Calculated properties

CaZrMn4Si4 (P4/mmm), Hf_Zr center, site fraction 1/4; r2SCAN; substitutional energy 0.35 eV
MgPtAl5 (P4/mmm), Pb substituting for Al (11-fold site), 1 in 20; PBEsol; substitutional energy 1.24 eV